compound; case; method; remark; Bader charge on the reacting O atom in the transition state [e]; Bader charge on the reacting H atom in the transition state [e]; Bader charge on the reacting Hf atom in the transition state [e]; Bader charge on the reacting Cl atom in the transition state [e]
OH-terminated amorphous SiO2 (4.1 OH nm⁻²); "reaction O-H* + HfCl4 → O-HfCl3* + HCl at a full inhibitor layer of trimethoxy(propyl)silane (bound by Si(nPr)(OMe)3 + H* → SiC5H13O2* + CH4O; 2.8 per nm²), A = 1.45 nm² per cell"; r²SCAN+rVV10; "an unconfirmed saddle; one patch of a glass that a learned potential made; the slab has a lower form"; -1.50; 0.60; 2.58; -0.70